Calculated properties

According to transition-state theory on r2SCAN-D4//PBE0-D3(BJ), the gas-phase reaction Ta(NEtMe)5 + HF → TaF(NEtMe)4 + HNEtMe (remark: not checked against measurements; the reactants first form a complex; the barrier from the reactants' complex may be much higher) has a common logarithm of the pseudo-unimolecular rate constant in s⁻¹ at 200 °C with the co-reactant at 100 Pa of 4.7, a common logarithm of the pseudo-unimolecular rate constant in s⁻¹ at 300 °C with the co-reactant at 100 Pa of 4.1 and a common logarithm of the pseudo-unimolecular rate constant in s⁻¹ at 400 °C with the co-reactant at 100 Pa of 3.8.
At the transition-state theory on CCSD(T)//PBE0-D3(BJ) level, the gas-phase reaction BBr3 + H2O → BBr2(OH) + HBr (remark: not checked against measurements; the barrier from the reactants' complex may be much higher) shows a common logarithm of the pseudo-unimolecular rate constant in s⁻¹ at 200 °C with the co-reactant at 100 Pa of -1.1, a common logarithm of the pseudo-unimolecular rate constant in s⁻¹ at 300 °C with the co-reactant at 100 Pa of -0.4 and a common logarithm of the pseudo-unimolecular rate constant in s⁻¹ at 400 °C with the co-reactant at 100 Pa of 0.1.
According to transition-state theory on ωB97M(2)//PBE0-D3(BJ), the gas-phase reaction PCl3 + NH3 → PCl2(NH2) + HCl (remark: not checked against measurements; the barrier from the reactants' complex may be much higher) has a common logarithm of the pseudo-unimolecular rate constant in s⁻¹ at 200 °C with the co-reactant at 100 Pa of -1.9, a common logarithm of the pseudo-unimolecular rate constant in s⁻¹ at 300 °C with the co-reactant at 100 Pa of -1.1 and a common logarithm of the pseudo-unimolecular rate constant in s⁻¹ at 400 °C with the co-reactant at 100 Pa of -0.5.
At the transition-state theory on CCSD(T)//PBE0-D3(BJ) level, the gas-phase reaction WO2Br2 + SiH4 → WO2HBr + SiH3Br (remark: not checked against measurements) shows a common logarithm of the pseudo-unimolecular rate constant in s⁻¹ at 200 °C with the co-reactant at 100 Pa of -9.5, a common logarithm of the pseudo-unimolecular rate constant in s⁻¹ at 300 °C with the co-reactant at 100 Pa of -7.3 and a common logarithm of the pseudo-unimolecular rate constant in s⁻¹ at 400 °C with the co-reactant at 100 Pa of -5.8.
At the transition-state theory on r2SCAN-D4//PBE0-D3(BJ) level, the gas-phase reaction InCp + H2O → In(OH) + CpH (remark: not checked against measurements; the saddle lies below the separated products; the barrier from the reactants' complex may be much higher) shows a common logarithm of the pseudo-unimolecular rate constant in s⁻¹ at 200 °C with the co-reactant at 100 Pa of -1.9, a common logarithm of the pseudo-unimolecular rate constant in s⁻¹ at 300 °C with the co-reactant at 100 Pa of -0.9 and a common logarithm of the pseudo-unimolecular rate constant in s⁻¹ at 400 °C with the co-reactant at 100 Pa of -0.3.
According to transition-state theory on PBE0-D3(BJ), the gas-phase reaction GeBr4 + NH3 → GeBr3(NH2) + HBr (remark: not checked against measurements; the barrier from the reactants' complex may be much higher) has a common logarithm of the pseudo-unimolecular rate constant in s⁻¹ at 200 °C with the co-reactant at 100 Pa of -4.1, a common logarithm of the pseudo-unimolecular rate constant in s⁻¹ at 300 °C with the co-reactant at 100 Pa of -2.9 and a common logarithm of the pseudo-unimolecular rate constant in s⁻¹ at 400 °C with the co-reactant at 100 Pa of -2.1.
According to transition-state theory on ωB97M(2)//PBE0-D3(BJ), the gas-phase reaction Zn(OiPr)2 + H2S → Zn(OiPr)(SH) + iPrOH (remark: not checked against measurements; the reactants first form a complex; the barrier from the reactants' complex may be much higher) has a common logarithm of the pseudo-unimolecular rate constant in s⁻¹ at 200 °C with the co-reactant at 100 Pa of 3.1, a common logarithm of the pseudo-unimolecular rate constant in s⁻¹ at 300 °C with the co-reactant at 100 Pa of 2.9 and a common logarithm of the pseudo-unimolecular rate constant in s⁻¹ at 400 °C with the co-reactant at 100 Pa of 2.8.
At the transition-state theory on PBE0-D3(BJ) level, the gas-phase reaction MgMe2 + NH3 → MgMe(NH2) + CH4 (remark: not checked against measurements; the barrier from the reactants' complex may be much higher) shows a common logarithm of the pseudo-unimolecular rate constant in s⁻¹ at 200 °C with the co-reactant at 100 Pa of 2.9, a common logarithm of the pseudo-unimolecular rate constant in s⁻¹ at 300 °C with the co-reactant at 100 Pa of 3.0 and a common logarithm of the pseudo-unimolecular rate constant in s⁻¹ at 400 °C with the co-reactant at 100 Pa of 3.1.